At the HSE06+D3 level, SiIBr2 [C2/m] shows an average distance from the Si site to its 4 nearest neighbors of 2.294 Å.
According to r2SCAN+D3(BJ), silicon tetrafluoride (SiF4) [C2/c] has an average distance from the Si site to its 4 nearest neighbors of 1.561 Å.